crystal  case  method  remark  pair potential V(r) at r = 1 Å [eV]  pair potential V(r) at r = 1.1 Å [eV]
an isolated pair of neutral Os and Tl atoms  lowest electronic state found, relative to the separate atoms  scalar-relativistic Hartree-Fock  not checked against measurements  355.8  228.6